Calculated properties

## FeN [P63mc]
r2SCAN meta-GGA results
site magnetic moment (max.): 3.23 Bohr magnetons
spontaneous magnetization: 0.00 T
energy gain of the FM state over the most stable alternative spin configuration: -450 meV per magnetic atom

## InN [P42/mnm]
r2SCAN meta-GGA results
theoretical density: 6.55 g/cm³
signed distance to the hull of all other phases (positive above): 47 meV atom⁻¹
atomisation energy per atom: 3.64 eV/atom
experiment: InN (P63mc): density = 6.81 g/cm³ (298 K), cohesive energy = 3.86 eV per atom (heats of formation)

## MgFe2As2 [P-4m2]
r2SCAN meta-GGA results
shear elastic modulus: 20 GPa
elastic modulus: 53 GPa

## CuMg5O6 [C2], temperature: 300
HSE06 hybrid DFT results
HSE06-BTE ratio of four-phonon to total scattering for heat-conducting modes at T = 300 K: 8.2 %
thermal-conductivity-weighted median phonon mean free path at 300 K from HSE06 BTE calculations: 12.9 nm

## V3MoO6 [R3]
r²SCAN+U results
V/N: 11 Å3/atom

## YPt2Be2 [I4/mmm], (001) face
DFT-LDA results
surface energy: 1.8 J/m^2

## TaNbN2 [P-6]
r2SCAN meta-GGA results
theoretical density: 10.96 g/cm³
signed distance to the hull of all other phases (positive above): 6 meV atom⁻¹
atomisation energy per atom: 7.31 eV/atom
density of states at the Fermi level: 0.09 per eV per atom

## NaAlTe2 [C2/c]
HSE06 hybrid DFT results
calculated min. direct gap: 2.45 eV

## Cs2W6Br3Cl11 [P31c]
HSE06 hybrid DFT results
calculated electronic band gap: 4.3 eV

## TeSeO4 [Pmc21]
DD-r²SCANH with spin-orbit coupling results
DD-r²SCANH direct–fundamental gap difference Eg,dir − Eg: 0.06 eV

## GeSi2As3 [P63/mcm]
HSE06 hybrid DFT results
Nv*K* for holes (HSE06): 1.7
hole mass mh along the lowest-mass direction with the HSE06 hybrid functional: 0.11 m₀
largest principal hole effective mass (HSE06): 0.73 m₀
minimum vertical separation between the two highest valence bands near the VBM (HSE06): 1.07 eV
assured hole Fermi surface complexity factor (HSE06): 1.7
assured hole density-of-states effective mass (HSE06): 0.37 m₀

## Sr2HgSn [Fm-3m], temperature: 600, bands: hse06, carriers: electrons, doping: 19
perturbation theory (r²SCAN) results
high-frequency dielectric constant used as input to AMSET: 47.2

## Cs3Au7 [Cmmm], (201) face
r²SCAN+rVV10 results
surface energy: 0.5 J/m^2

## cubic Ag3PO4, (110) face, another cut
r2SCAN meta-GGA results
remark: may be polar
surface energy: 0.7 J/m^2

## Li3Rh2 [P63/mmc]
r2SCAN meta-GGA results
V/N: 14 Å3/atom

## KAsP2O7 [P21/c]
r2SCAN meta-GGA results
bulk modulus B: 20 GPa